Calculated properties

DD-r2SCAN predicts that the complex formed by the oxygen self-interstitial and a silicon-on-hafnium substitution in orthorhombic HfO2 (space group Pca21) (lowest-energy configuration for each charge state) (remark: not checked against measurements) has a transition level ε(0/+) measured from the VBM of 1.58 eV, a pressure dependence of the (+1/0) level above EV, d(ET − EV)/dP of -2 meV/GPa and a d(EC − ET)/dp, +1/0 level of 14 meV/GPa.

r2SCAN+rVV10 predicts that beryllium-substituted zincblende GaN with a cation-site dopant fraction of 6.25% balanced by vacancies at 2.08% of the nitrogen positions (fully relaxed, single Ga45Be3N47 SQS) has a unit-cell volume per cation site of 22.34 Å3.

r2SCAN on r2SCAN+rVV10 geometries gives a slab model of the tetragonal ZrO2 (101) surface (P42/nmc, free-standing, 6 cation layers) (indexed on a 3.6 × 3.6 × 5.2 Å cell, bare, doped with 1 Si for Zr per 45 Å² cell, dopants in the second cation layer) (remark: not checked against measurements) a Si solution energy E_sol (α-cristobalite as source, monoclinic ZrO2 as by-product) of 0.789 eV per Si and a doping-induced shift of the dopant-side vacuum level relative to the far-side vacuum level of 0.13 eV.

HSE06 ΔSCF on r2SCAN geometries gives F on O's site next to N on O's site in rutile SnO2 (space group P42/mnm) (charge 0, atom: Sn with 1 N at 2.00 Å, 4 O at 2.03 to 2.08 Å and 1 F at 2.27 Å, 2.0 Å from the defect) (remark: such values missed their lab check, which had only other elements) a Sn 3d BE shift vs. pristine crystal of -0.13 eV.

ωB97X-D3(BJ) predicts that gaseous PhNHMe⁺ (doublet, cation of: N-methylaniline) has an integrated spin density on the NH fragment (Hirshfeld partitioning) of 0.32, a Hirshfeld-integrated spin density on the C atom without attached H of 0.08, a min. Hirshfeld spin pop., single CH unit of -0.05 and a maximum Hirshfeld spin on an individual CH fragment of 0.29.

HSE06 + a hydrogenic model with r2SCAN's band mass predicts that interstitial As in rutile GeO2 (space group P42/mnm) (remark: a lower state may be missing; the host's gap may be too narrow; this method missed its lab check) has a transition level ε(0/+) measured from the VBM of 3.78 eV and a transition level ε(0/+) measured down from the CBM of 0.02 eV.

RPBE//rev-vdW-DF2 predicts that the reaction CH3C(CH2)(CH3)NH2* → CH3C(CH)(CH3)NH2* + H* on Ni(111) has an activation energy (Ea) relative to the adsorbed reactant state of 0.50 eV.

HSE06 (relaxed in HSE06) predicts that F on O's site in amorphous In-Ga-Zn oxide (In:Ga:Zn = 3:1:2) (at an O site originally bonded to In at 2.09 Å, In at 2.10 Å, In at 2.15 Å, Fermi level at the conduction band minimum, against ½F2 and ½O2) (remark: a learned potential made the glass; not checked against measurements; one site in one model; in a larger cell the conduction band may take its electrons; includes a lasting rearrangement of the glass) has a ΔEf (charge -1) of 0.16 eV.